Calculated properties

polar o-ZrO2 co-doped on the cation sublattice with Y (3.12%) and Nb (3.12%), no applied stress, Zr30YNbO64 quasirandom supercell (one configuration), homogeneous reversal via polar-spacer layer interchange by DFT-LDA (remark: not checked against measurements) => ΔE between final and initial polarization states, E_final − E_initial, with dopants kept on their original sites 0.0 meV per formula unit, ½ΔP on switching, c-axis component 56.2 μC cm⁻²
polar Pca2₁ phase of Hf0.5Zr0.5O2 with 6.25 cat.% Ta and N on 3.12% of anion sites, no applied stress, Hf15Zr15Ta2O62N2 quasirandom supercell (one configuration), homogeneous reversal via polar-spacer layer interchange by r2SCAN meta-GGA (remark: not checked against measurements) => ΔE between final and initial polarization states, E_final − E_initial, with dopants kept on their original sites 14.3 meV per formula unit, ½ΔP on switching, c-axis component 51.6 μC cm⁻²
polar orthorhombic (Pca21) HfO2 with uncompensated vacancies on 1.56% of the O sites, stress-free, Hf32O63 cell, uniform polarization reversal with the polar and spacer layers swapping roles by r2SCAN meta-GGA (remark: not checked against measurements) => ΔE between final and initial polarization states, E_final − E_initial, with dopants kept on their original sites 8.4 meV per formula unit, ½ΔP on switching, c-axis component 52.5 μC cm⁻²
vacancy-compensated Sr-doped Pca2₁ HfO2, Sr on 3.12% of cation sites and vacancies on 1.56% of O sites, (111)-oriented film at +1% epitaxial strain, biaxial, one Hf31SrO63 special quasirandom structure, uniform switching in which polar layers become spacers and vice versa by r2SCAN+rVV10 (remark: not checked against measurements) => ΔE between final and initial polarization states, E_final − E_initial, with dopants kept on their original sites 17.0 meV per formula unit, ½ΔP on switching, c-axis component 48.0 μC cm⁻², Ps along the film normal 27.6 μC cm⁻²
polar orthorhombic (Pca21) ZrO2 with Mg on 3.12% of the cation sites and compensating vacancies on 1.56% of the O sites, (001) film at +2% biaxial strain, one quasi-random Zr31MgO63 cell, uniform polarization reversal with the polar and spacer layers swapping roles by r2SCAN+rVV10 (remark: not checked against measurements) => ΔE between final and initial polarization states, E_final − E_initial, with dopants kept on their original sites 12.4 meV per formula unit, ½ΔP on switching, c-axis component 41.8 μC cm⁻²
Pca21-phase HfO2 in which Ce fills adjacent cation planes normal to b in turn, on 12.5% of the cation sites, stress-free Hf28Ce4O64 supercell, uniform polarization switching through the Pbcm phase, oxygen passing through the cation planes by DFT-LDA (remark: not checked against measurements) => ΔE between final and initial polarization states, E_final − E_initial, with dopants kept on their original sites -0.2 meV per formula unit, ½ΔP on switching, c-axis component 72.4 μC cm⁻²
polar o-ZrO2 co-doped on the cation sublattice with Sc (12.5%) and Ta (12.5%), no applied stress, Zr24Sc4Ta4O64 quasirandom supercell (one configuration), homogeneous reversal via polar-spacer layer interchange by GGA-PBEsol (remark: not checked against measurements) => ΔE between final and initial polarization states, E_final − E_initial, with dopants kept on their original sites 2.1 meV per formula unit, ½ΔP on switching, c-axis component 54.9 μC cm⁻²
vacancy-compensated Sr-doped Pca2₁ ZrO2, Sr on 3.12% of cation sites and vacancies on 1.56% of O sites, (001) layer under equibiaxial strain of +2%, one Zr31SrO63 special quasi-random cell, domain-wall-free polarization reversal through the tetragonal phase by DFT-LDA (remark: not checked against measurements; the tetragonal structure is no minimum here, so the path may pass by others) => ΔE between final and initial polarization states, E_final − E_initial, with dopants kept on their original sites 17.9 meV per formula unit, ½ΔP on switching, c-axis component 45.2 μC cm⁻²
polar o-ZrO2 co-doped on the cation sublattice with Lu (6.25%) and Nb (6.25%), no applied stress, Zr28Lu2Nb2O64 quasirandom supercell (one configuration), homogeneous reversal via polar-spacer layer interchange by DFT-LDA (remark: not checked against measurements) => ΔE between final and initial polarization states, E_final − E_initial, with dopants kept on their original sites -0.8 meV per formula unit, ½ΔP on switching, c-axis component 56.7 μC cm⁻²
polar orthorhombic (Pca21) ZrO2 with Ba on 3.12% of the cation sites and compensating vacancies on 1.56% of the O sites, (001) film at +3% biaxial strain, one quasi-random Zr31BaO63 cell, uniform polarization reversal with the polar and spacer layers swapping roles by r2SCAN+rVV10 (remark: not checked against measurements) => ΔE between final and initial polarization states, E_final − E_initial, with dopants kept on their original sites 14.3 meV per formula unit, ½ΔP on switching, c-axis component 34.7 μC cm⁻²
vacancy-compensated Ca-doped Pca2₁ ZrO2, Ca on 3.12% of cation sites and vacancies on 1.56% of O sites, (001)-oriented film at +1% epitaxial strain, biaxial, one Zr31CaO63 special quasirandom structure, uniform switching in which polar layers become spacers and vice versa by r2SCAN meta-GGA (remark: not checked against measurements) => ΔE between final and initial polarization states, E_final − E_initial, with dopants kept on their original sites 13.8 meV per formula unit, ½ΔP on switching, c-axis component 43.5 μC cm⁻²
vacancy-compensated Ba-doped Pca2₁ HfO2, Ba on 3.12% of cation sites and vacancies on 1.56% of O sites, (111)-oriented film at -1% epitaxial strain, biaxial, one Hf31BaO63 special quasirandom structure, uniform switching in which polar layers become spacers and vice versa by r2SCAN+rVV10 (remark: not checked against measurements) => ΔE between final and initial polarization states, E_final − E_initial, with dopants kept on their original sites 38.5 meV per formula unit, ½ΔP on switching, c-axis component 51.1 μC cm⁻², Ps along the film normal 30.1 μC cm⁻²
Pca2₁ Hf0.25Zr0.75O2 with an uncompensated oxygen-vacancy concentration of 3.12% of the O sublattice, no applied stress, Zr24Hf8O62 quasirandom supercell (one configuration), homogeneous reversal via polar-spacer layer interchange by r2SCAN meta-GGA (remark: not checked against measurements; an electronic state is unsure) => ΔE between final and initial polarization states, E_final − E_initial, with dopants kept on their original sites 14.1 meV per formula unit
polar orthorhombic (Pca21) ZrO2 with Sc on 6.25% of the cation sites and F on 3.12% of the anion sites, stress-free, one quasi-random Zr30Sc2O62F2 cell, uniform polarization reversal with the polar and spacer layers swapping roles by DFT-LDA (remark: not checked against measurements) => ΔE between final and initial polarization states, E_final − E_initial, with dopants kept on their original sites 35.6 meV per formula unit, ½ΔP on switching, c-axis component 54.2 μC cm⁻²
polar orthorhombic (Pca21) ZrO2 with Mo on 12.5% of the cation sites and compensating vacancies on 6.25% of the cation sites, stress-free, one quasi-random Zr26Mo4O64 cell, uniform polarization reversal with the polar and spacer layers swapping roles by DFT-LDA (remark: not checked against measurements) => ΔE between final and initial polarization states, E_final − E_initial, with dopants kept on their original sites 5.0 meV per formula unit, ½ΔP on switching, c-axis component 50.4 μC cm⁻²
polar o-ZrO2 co-doped on the cation sublattice with Lu (3.12%) and Ta (3.12%), no applied stress, Zr30LuTaO64 quasirandom supercell (one configuration), homogeneous reversal via polar-spacer layer interchange by r2SCAN+rVV10 (remark: not checked against measurements) => ΔE between final and initial polarization states, E_final − E_initial, with dopants kept on their original sites -0.1 meV per formula unit, ½ΔP on switching, c-axis component 53.5 μC cm⁻²
vacancy-compensated Sc-doped Pca2₁ Hf0.5Zr0.5O2, Sc on 6.25% of cation sites and vacancies on 1.56% of O sites, (111) layer under equibiaxial strain of -3%, one Hf15Zr15Sc2O63 special quasi-random cell, domain-wall-free polarization reversal through the tetragonal phase by r2SCAN+rVV10 (remark: not checked against measurements) => ΔE between final and initial polarization states, E_final − E_initial, with dopants kept on their original sites 2.2 meV per formula unit, ½ΔP on switching, c-axis component 54.1 μC cm⁻², Ps along the film normal 32.6 μC cm⁻²
polar Pca2₁ phase of HfO2 with 3.12 cat.% Gd and F on 1.56% of anion sites, no applied stress, Hf31GdO63F quasirandom supercell (one configuration), homogeneous reversal via polar-spacer layer interchange by GGA-PBEsol (remark: not checked against measurements) => ΔE between final and initial polarization states, E_final − E_initial, with dopants kept on their original sites 15.8 meV per formula unit, ½ΔP on switching, c-axis component 52.9 μC cm⁻²
polar orthorhombic (Pca21) Hf0.5Zr0.5O2 with Al on 12.5% of the cation sites, Ge on 6.25% of the cation sites and compensating vacancies on 3.12% of the O sites, stress-free, one quasi-random Hf13Zr13Al4Ge2O62 cell, uniform polarization reversal with the polar and spacer layers swapping roles by DFT-LDA (remark: not checked against measurements; the polar phase is strongly distorted) => ΔE between final and initial polarization states, E_final − E_initial, with dopants kept on their original sites -29.4 meV per formula unit, ½ΔP on switching, c-axis component 38.1 μC cm⁻²
polar o-HfO2 co-doped on the cation sublattice with Gd (6.25%) and Nb (6.25%), no applied stress, Hf28Gd2Nb2O64 quasirandom supercell (one configuration), homogeneous reversal via polar-spacer layer interchange by GGA-PBEsol (remark: not checked against measurements) => ΔE between final and initial polarization states, E_final − E_initial, with dopants kept on their original sites -1.7 meV per formula unit, ½ΔP on switching, c-axis component 54.0 μC cm⁻²
polar o-ZrO2 co-doped on the cation sublattice with Al (3.12%) and Ta (3.12%), no applied stress, Zr30AlTaO64 quasirandom supercell (one configuration), homogeneous reversal via polar-spacer layer interchange by r2SCAN+rVV10 (remark: not checked against measurements) => ΔE between final and initial polarization states, E_final − E_initial, with dopants kept on their original sites -2.1 meV per formula unit, ½ΔP on switching, c-axis component 50.6 μC cm⁻²
La,Si-codoped polar orthorhombic (Pca2_1) ZrO2 with La on 6.25% and Si on 3.12% of the cation sites and compensating vacancies on 1.56% of the O sites, zero stress, single Zr29La2SiO63 SQS, homogeneous polarization switching via the tetragonal phase by GGA-PBEsol (remark: not checked against measurements) => ΔE between final and initial polarization states, E_final − E_initial, with dopants kept on their original sites 24.5 meV per formula unit, ½ΔP on switching, c-axis component 41.0 μC cm⁻²
polar orthorhombic (Pca21) ZrO2 with La on 6.25% of the cation sites and Ta on 6.25% of the cation sites, stress-free, one quasi-random Zr28La2Ta2O64 cell, uniform polarization reversal through the tetragonal structure by r2SCAN+rVV10 (remark: not checked against measurements) => ΔE between final and initial polarization states, E_final − E_initial, with dopants kept on their original sites -6.3 meV per formula unit, ½ΔP on switching, c-axis component 51.3 μC cm⁻²
vacancy-compensated Mn-doped Pca2₁ Hf0.5Zr0.5O2, Mn on 3.12% of cation sites and vacancies on 1.56% of O sites, no applied stress, Zr16Hf15MnO63 quasirandom supercell (one configuration), homogeneous reversal via polar-spacer layer interchange by DFT-LDA (remark: not checked against measurements) => ΔE between final and initial polarization states, E_final − E_initial, with dopants kept on their original sites 18.4 meV per formula unit, ½ΔP on switching, c-axis component 53.6 μC cm⁻²